transition-state theory on optB88-vdW//r2SCAN+rVV10 gives the reaction Mo(cht)(CO)3 → Mo(cht)(CO)2* + CO (Mo(cht)(CO)3 = tricarbonyl(cycloheptatriene)molybdenum) on non-crystalline SiO2 with 4.1 surface OH groups per square nanometer (surface cell area 1.45 nm², p = 10 Pa) (remark: r2SCAN+rVV10 missed its lab check on sticking probabilities; one patch of a glass that a learned potential made; the slab has a lower form) a Arrhenius activation energy of the reaction from the adsorbed state (250 °C) of 1.77 eV, a log10 of the rate constant of the reaction from the adsorbed state in s⁻¹ (250 °C) of -3.0, a log10 of the reverse rate constant in s⁻¹ (250 °C) of 10.2 and a log10 of the reaction probability per collision (250 °C) of -9.9.
transition-state theory on HSE06-D3(BJ)//r2SCAN+rVV10 gives the reaction N-H* + Ru(EtCp)(dmpd) → N-Ru(EtCp)* + Hdmpd (Ru(EtCp)(dmpd) = (2,4-dimethylpentadienyl)(ethylcyclopentadienyl)ruthenium) at a full inhibitor layer of acetylacetone (enol) (bound by Hacac + NH2* → C5H7O2* + NH3; 3.4 per nm²) on a-Si3N4 surface bearing 4.3 NH2 groups and 4.3 NH groups per nm² (surface cell area 1.16 nm², p = 10 Pa) (remark: not checked against measurements; from a constrained structure, not a true saddle; its edge-sharing tetrahedra may be unusually reactive; one patch of a glass that a learned potential made; other bonds change too; the slab has a lower form; with estimated vibrations) a Arrhenius activation energy of the reaction from the adsorbed state (250 °C) of 6.48 eV, a log10 of the rate constant of the reaction from the adsorbed state in s⁻¹ (250 °C) of -48.2 and a log10 of the reaction probability per collision (250 °C) of -60.9.
transition-state theory on optB88-vdW//r2SCAN+rVV10 gives the reaction O-H* + AlMe2(OiPr) → O-AlMe(OiPr)* + CH4 (AlMe2(OiPr) = isopropoxodimethylaluminium) at a full inhibitor layer of acetic acid (bound by AcOH + OH* → C2H3O2* + H2O; 5.4 per nm²), less one molecule per cell, on amorphous Al2O3 with 7.2 OH per nm² (1.11 nm² cell, gas at 10 Pa) (remark: not checked against measurements; one patch of a glass that a learned potential made; the reference layer relaxed to a lower form; the slab has a lower form; with estimated vibrations) a Arrhenius activation energy of the reaction from the adsorbed state (250 °C) of 1.52 eV, a log10 of the rate constant of the reaction from the adsorbed state in s⁻¹ (250 °C) of -1.1, a log10 of the reverse rate constant in s⁻¹ (250 °C) of 6.7 and a log10 of the reaction probability per collision (250 °C) of -6.7.
transition-state theory on rev-vdW-DF2//r2SCAN+rVV10 gives the reaction [C5H7O2]* + HfCp(NMe2)3 → NMe2* + [C5H7O2]Hf(C5H5)(NMe2)2* (HfCp(NMe2)3 = (cyclopentadienyl)tris(dimethylamido)hafnium) at a full inhibitor layer of acetylacetone (enol) (bound by Hacac + OH* → C5H7O2* + H2O; 3.3 per nm²) on non-crystalline HfO2 with 6.7 surface OH groups per square nanometer (surface cell area 1.19 nm², p = 10 Pa) (remark: not checked against measurements; a higher saddle may lie on the way; from a constrained structure, not a true saddle; one patch of a glass that a learned potential made; with estimated vibrations) a Arrhenius activation energy of the reaction from the adsorbed state (250 °C) of 2.25 eV, a log10 of the rate constant of the reaction from the adsorbed state in s⁻¹ (250 °C) of -13.6, a log10 of the reverse rate constant in s⁻¹ (250 °C) of 2.1 and a log10 of the forward rate per site in s⁻¹, ignoring the reverse reaction (250 °C) of -23.9.
transition-state theory on optB88-vdW//r2SCAN+rVV10 gives the reaction HfCp2Cl2 → Hf(C5H5)2Cl* + Cl* (HfCp2Cl2 = dichlorobis(cyclopentadienyl)hafnium) at a full inhibitor layer of aniline (bound by aniline → C6H6N* + ½ H2; 2.0 per nm²), less one molecule per cell, on bare (110) face of tungsten (surface cell area 1.48 nm², p = 10 Pa) (remark: not checked against measurements; with estimated vibrations) a Arrhenius activation energy of the reaction from the adsorbed state (250 °C) of 0.36 eV, a log10 of the rate constant of the reaction from the adsorbed state in s⁻¹ (250 °C) of 9.6, a log10 of the reverse rate constant in s⁻¹ (250 °C) of 8.0 and a log10 of the forward rate per site in s⁻¹, ignoring the reverse reaction (250 °C) of 4.1.
transition-state theory on rev-vdW-DF2//r2SCAN+rVV10 gives the reaction Ru(EtCp)2 → C14H17Ru* + H* (by C-H scission; Ru(EtCp)2 = bis(ethylcyclopentadienyl)ruthenium) at a full inhibitor layer of methanesulfonic acid (bound by MeSO3H → CH3SO3* + ½ H2; 5.7 per nm²), less one molecule per cell, on bare (0001) face of ruthenium (surface cell area 1.57 nm², p = 10 Pa) (remark: not checked against measurements; with estimated vibrations) a Arrhenius activation energy of the reaction from the adsorbed state (250 °C) of 1.28 eV, a log10 of the rate constant of the reaction from the adsorbed state in s⁻¹ (250 °C) of 0.5 and a log10 of the reaction probability per collision (250 °C) of -12.3.
transition-state theory on optB88-vdW//r2SCAN+rVV10 predicts that the reaction [C2H6N]* + Ru(dmbd)(CO)3 → [C2H6N]Ru(dmbd)(CO)2* + CO (Ru(dmbd)(CO)3 = tricarbonyl(2,3-dimethylbutadiene)ruthenium) at a full inhibitor layer of bis(dimethylamino)dimethylsilane (bound by SiMe2(NMe2)2 → SiC4H12N* + C2H6N*; 1.1 per nm²) on bare TiN(100) (1.78 nm² cell, gas at 10 Pa) (remark: not checked against measurements; from a constrained structure, not a true saddle; its electronic state is in doubt; with estimated vibrations) has a Arrhenius activation energy of the reaction from the adsorbed state (250 °C) of 1.96 eV, a log10 of the rate constant of the reaction from the adsorbed state in s⁻¹ (250 °C) of -5.8, a log10 of the reverse rate constant in s⁻¹ (250 °C) of 7.5 and a log10 of the reaction probability per collision (250 °C) of -17.3.
transition-state theory on optB88-vdW//r2SCAN+rVV10 predicts that the reaction HfCp(NMe2)3 → C11H22HfN3* + H* (by C-H scission; HfCp(NMe2)3 = (cyclopentadienyl)tris(dimethylamido)hafnium) at a full inhibitor layer of benzotriazole (bound by benzotriazole → C6H4N3* + ½ H2; 4.7 per nm²), less one molecule per cell, on bare (111) face of copper (surface cell area 1.48 nm², p = 10 Pa) (remark: not checked against measurements; the inhibitors move aside, over an unknown barrier; with estimated vibrations) has a Arrhenius activation energy of the reaction from the adsorbed state (250 °C) of 2.20 eV, a log10 of the rate constant of the reaction from the adsorbed state in s⁻¹ (250 °C) of -8.4 and a log10 of the reaction probability per collision (250 °C) of -18.5.